DFT results

α-cristobalite SiO2(101) at a hydroxyl coverage of 4.9 nm⁻² (one OH per silanol Si), reaction O-SiH3* + H → O-SiH2* + H2 (hydrogen abstraction by a radical; following O-H* + SiH3(NiPr2) → O-SiH3* + HNiPr2; the grafted Si is bonded to one O of the surface), in-plane supercell area of 1.63 nm² / HSE06-D3(BJ)//r2SCAN+rVV10 with a ωB97M-V cluster correction (remark: not checked against measurements) / final-state energy with the by-product desorbed, referenced to the isolated reactants -0.45 eV / reaction energy from isolated reactants to adsorbed products (before desorption) -0.53 eV / gaseous product desorption energy 0.08 eV
the bcc Mo(110) / Ta-terminated CuAl2-type Ta2Si(110) junction, listed from the bottom up, matched at 10:3 surface cells, strained by up to 2%, each crystal's close-packed rows turned from the last one's by 1° / PBEsol (remark: the same calculation in r2SCAN missed its lab check; an idealized interface) / work of adhesion of Ta2Si on Mo 4.33 J m⁻²
single gas-phase pair of neutral Al and I atoms, energy: CM frame, scattering: classical, potential: repulsive part, state: lowest found / scalar-relativistic ωB97M-V (remark: not checked against measurements) / elastic momentum-transfer cross section Qm at 100 eV 4.20 Å² / elastic momentum-transfer cross section Qm at 300 eV 2.43 Å² / elastic momentum-transfer cross section Qm at 1000 eV 1.23 Å² / elastic momentum-transfer cross section Qm at 3000 eV 0.578 Å²
Cl on Se's site in free-standing monolayer GaSe / r2SCAN+rVV10 (remark: a lower bound, as the guest's own compounds aren't counted; not checked against measurements) / neutral dopant formation energy in Ga-rich conditions with Cl2(g) as the Cl reference -0.42 eV / neutral dopant formation energy in Se-rich conditions with Cl2(g) as the Cl reference 0.84 eV
BCl3 adsorbate on Cu(111) / rev-vdW-DF2 (remark: this method missed its lab check) / adsorption energy, with more negative values meaning stronger binding -0.41 eV / E_form (ref. HCl(g), BH3(g), H2(g)) -2.82 eV
rock salt-type AlN:Mg,Ta (16.7% Mg, 8.33% Ta, relative to all cations), no applied stress, one SQS realization with cell contents Al36Mg8Ta4N48 / PBEsol (remark: not checked against measurements) / cell parameter a 4.136 Å
H-covered AlN(0001), neutral Ga atom on Al's site, H on three top atoms in four, 1.00 nm² cell / HSE06-D3(BJ)//r2SCAN+rVV10 (remark: its k-points omit Γ, so the gap may be too wide) / calculated gap of the thin slab with its surface states (with Ga in the third atomic layer) 4.84 eV / highest occupied level of the slab (with Ga in the third atomic layer, relative to vacuum) -8.66 eV / lowest unoccupied level of the slab (with Ga in the third atomic layer, relative to vacuum) -3.82 eV / calculated gap of the thin slab with its surface states (with Ga in the fifth atomic layer) 4.81 eV / highest occupied level of the slab (with Ga in the fifth atomic layer, relative to vacuum) -8.65 eV / lowest unoccupied level of the slab (with Ga in the fifth atomic layer, relative to vacuum) -3.84 eV
a-InGaZnO4, O atom (bonded to 3 In and 1 Ga; 3.80 Å from the defect) at an O vacancy (charge 0; the missing O was bonded to 1 In, 1 Ga and 1 Zn; nearest metals Ga at 1.8 Å, In at 2.1 Å, Zn at 2.4 Å, Ga at 2.8 Å and Ga at 3.2 Å) / r2SCAN (remark: such values missed their lab check; a learned potential made the glass; it may ionize in a larger cell) / C_Q(¹⁷O) 2.00 MHz / asymmetry parameter η of the electric field gradient tensor 0.28
(11-23) twin in MoP (WC prototype) / RPBE (remark: not checked against measurements) / γGB 1.693 J m⁻²
the aqueous cleavage of the Sn-O bond of Sn(OH)3-OIn(OH)2(H2O) (a cluster model of an oxide of In, Ga, Zn or Sn, such as IGZO or ITO) by H2O2 (keeping its O-O bond), 3 further explicit waters, etchant at 1 mol/L, a path on which the metal first binds the new group / r2SCAN-D4/SMD//B3LYP-D4 (remark: this method missed its lab check; the change with temperature is unreliable; the metal has fewer neighbors than in many solids, so may react far more easily than its film; the metal may hold too few waters; ωB97M-V's barriers on metals are below measured ones; forms with a further bridge, which can be much lower, were left out) / log10 of the pseudo-first-order Eyring rate constant per bond in s⁻¹ at 80 °C and 1 mol/L etchant 6.4
amorphous HfO2, one Ar atom, at one cell's bottleneck, in a ring of 5 Hf and 5 O atoms, centred 1.43 Å from the nearest atom of the undisturbed glass, closest contact Ar to O 2.46 Å / transition-state theory on r2SCAN+rVV10 (remark: not checked against measurements; a learned potential made the glass; bonds of the glass change; uncertain by an order of magnitude or more; a real film may be far more permeable) / log₁₀ gas permeability in mol·m/(m²·s·Pa), that cell, dilute limit, 25 °C -102.2 / log₁₀ gas permeability in mol·m/(m²·s·Pa), that cell, dilute limit, 200 °C -69.7 / log₁₀ gas permeability in mol·m/(m²·s·Pa), that cell, dilute limit, 400 °C -53.3
the Σ41 (338)[1-10] symmetric tilt grain boundary in bcc Nb / r2SCAN + Landauer transport (remark: this method missed its lab check; may not be converged) / Sharvin-corrected specific resistance 0.634 fΩ m² / mean electron reflection probability 54.6 % / areal Landauer conductance 0.8617 ×10¹⁵ S/m²
wurtzite GaN in P63mc, Na on Ga's site, charge 0, spin 1, about Cs symmetry, nucleus: Ga with 4 N at 1.89 to 1.98 Å, 4.8 Å from the atom with the most spin, mean of 3 alike / PBEsol on HSE06 geometries (remark: the isotropic part lacks core polarization) / A_iso(⁶⁹Ga) -12.4 MHz / anisotropic part (A∥ − a_iso)/2 of the ⁶⁹Ga hyperfine interaction 0.82 MHz
(110) surface of molybdenum carrying 5.4 Cl per nm² on the terrace, etch step *MoOCl2 + *Cl → MoOCl3(g) (the Mo is an adatom, and takes Cl from the terrace), surface area of 1.12 nm² per cell / RPBE//r2SCAN+rVV10 (remark: not checked against measurements; the open-shell product is less sure; the saddle may be that of another motion) / overall barrier including desorption (largest rise from any state to a later one) 2.57 eV
V_O near the a-HfO2/1L-WSe2 interface, 2.0 Å from interface 2 in a-HfO2, coordinated by 3 Hf / HSE06+D3(BJ) (remark: one site in one model; the defect moves or rebonds away from this site; a lower structure may be missing; this method missed its lab check) / Fermi level at the +2/0 charge-state crossover, relative to the monolayer WSe2 VBM 0.75 eV / transition level below conduction band of monolayer WSe2 (+2/0) 1.00 eV / +2/0 CTL referenced to the VBM of amorphous HfO2 3.04 eV / depth of the (+2/0) defect level below the conduction band edge of amorphous HfO2 2.52 eV
Al in Fm-3m / r2SCAN (remark: not checked against measurements) / bulk ballistic conductance per unit area along [111] at 300 K 1.41 ×10¹⁵ S/m²
ionizing collision of an electron with a free ZrCl(OH)3 molecule producing Zr(OH)3 + Cl⁺ + 2e / B2GP-PLYP-D3(BJ)//ωB97X-D3(BJ) (remark: not checked against measurements) / thermodynamic threshold energy at 0 K 18.04 eV
TiN in Fm-3m / r2SCAN / Bader charge of Ti (on the site beside 6 N) 1.82 e / Bader charge of N (on the site beside 6 Ti) -1.82 e
the reaction TiCl4(g) + 4 SiH4(g) → TiSi2(s) + 2 SiCl2(g) + 8 H2(g) / optB88-vdW//rev-vdW-DF2 (remark: this method missed its lab check, putting depositions too far uphill) / electronic energy of reaction 2.87 eV / reaction free energy at 200 °C with each gas at 1 bar -0.21 eV / reaction free energy at 300 °C with each gas at 1 bar -0.78 eV / reaction free energy at 400 °C with each gas at 1 bar -1.37 eV
gaseous Al(C5Me5)Me2⁻, doublet, rearranged, anion of: dimethyl(pentamethylcyclopentadienyl)aluminium / ωB97X-D3(BJ) (remark: the ion is at best metastable) / shortest Al–C distance 1.996 Å
single Ge adatom on bare Ge(100), with buckled dimers (p(2×2)) / PBEsol (remark: the same calculation in r2SCAN+rVV10 missed its lab check on barriers) / surface migration energy by the hopping mechanism, easiest direction 0.435 eV / second-lowest directional hopping barrier for surface diffusion 0.986 eV
amorphous Si3N4 with 4.3 NH2 and 4.3 NH per nm², tricarbonyl(trimethylenemethane)ruthenium adsorbed on a full inhibitor layer of pivalic acid (bound by tBuCOOH + NH2* → C5H9O2* + NH3; 3.4 per nm²), less one molecule per cell,, 1.16 nm² cell / ωB97M-V//r2SCAN+rVV10 (remark: not checked against measurements; one patch of a glass that a learned potential made; the slab has a lower form) / molecular E_ads, negative for exothermic adsorption -0.82 eV
Si(110), with one H on each top Si atom, etch step (*Si)(*SiH)2SiH + HF(g) + NH3(g) → (*Si)(*SiH)2SiF + H2(g) + NH3(g) (HF replacing H, with NH3 as the proton's relay), 1.25 nm² cell / transition-state theory on HSE06-D3(BJ)//r2SCAN+rVV10 with a ωB97M-V cluster correction (remark: r2SCAN+rVV10 missed its lab check on barriers) / log10(k/s⁻¹) for barrier crossing from the adsorbed state at 25 °C -6.1 / log10(k/s⁻¹) for barrier crossing from the adsorbed state at 250 °C 1.1 / log10(k/s⁻¹) for barrier crossing from the adsorbed state at 600 °C 4.9
monoclinic P21/c Hf0.25Zr0.75O2 doped with 3.12% Ge on the cation sites, no applied stress, one SQS realization with cell contents Zr24Hf7GeO64 / r2SCAN+rVV10 (remark: not checked against measurements) / bulk modulus (Voigt–Reuss–Hill average) 183 GPa / Hill average of the shear modulus, μH 90 GPa
gaseous HfO(OH)2, name: dihydroxooxohafnium / ωB97M-V without VV10//ωB97X-D3(BJ) (remark: not checked against measurements) / mean electronic polarisability at zero frequency 7.09 Å³
Rh in Fm-3m, in tension along [100], other stresses relaxed / r2SCAN (remark: run without spin, though a magnetic state lies lower at the highest stress; past the first instability in r2SCAN) / [010] lateral strain at a longitudinal tensile strain of 27.5% -5.9 % / [010] lateral strain at a longitudinal tensile strain of 30% -6.2 % / [010] lateral strain at a longitudinal tensile strain of 32.5% -6.5 % / [010] lateral strain at a longitudinal tensile strain of 35% -6.8 % / [010] lateral strain at a longitudinal tensile strain of 37.5% -7.1 %
N on O's site in amorphous In-Ga oxide (In:Ga = 1:2), charge +1, as N bonded to an O, with O bonded to Ga at 1.88 Å, Ga at 1.99 Å, and N bonded to Ga at 1.96 Å, Ga at 1.98 Å, Ga at 2.02 Å / r2SCAN (remark: a learned potential made the glass) / O–N bond distance 1.511 Å / ω_max of the defect (harmonic, host fixed) 832 cm⁻¹ / Bader partial charge on that oxygen -0.88 e / Bader partial charge on that nitrogen -0.96 e
gaseous HfMe4⁺, doublet, cation of: tetramethylhafnium / ωB97X-D3(BJ) / min. Hf-C distance (centre to ligand) 2.155 Å / maximum Hf–C distance (central atom to ligand) 2.528 Å / smallest ∠(C–Hf–C) 105 deg / largest C–Hf–C bond angle 114 deg
gas-phase DEA reaction HC3N + e⁻ → CHCC⁻ + N, parent molecule: cyanoacetylene / PBE0-D3(BJ)//ωB97X-D3(BJ) (remark: not checked against measurements; a ground state's spin is unsure) / thermodynamic threshold energy at 0 K 6.31 eV
AlAs in F-43m, coherent twin boundary on (111), rotation-type twin / PBEsol on r2SCAN geometries / potential energy offset for electrons across the fault, cation-face side minus anion-face side 0.024 eV
hydroxylated m-ZrO2(-111) with 4.5 bridging OH/nm², band of the bend of OH bonded to two Zr (the higher in wavenumber of 2 such; 4 modes per cell) at the reacting site before the step O-H* + MoO2Cl2 → O-MoO2Cl* + HCl, in-plane cell area of 1.3 nm² / r2SCAN+rVV10 (remark: not checked against measurements) / absolute IR intensity A per cell (E-field perpendicular to the surface) 37 km/mol
W(110) (clean surface), trimethylaluminium adsorbed on a full inhibitor layer of acetic acid (bound by AcOH → C2H3O2* + ½ H2; 7.4 per nm²), less one molecule per cell,, A = 1.48 nm² per cell / optB88-vdW//r2SCAN+rVV10 (remark: not checked against measurements; a better pose may have been missed; the inhibitors move aside, over an unknown barrier) / molecular E_ads, negative for exothermic adsorption -0.16 eV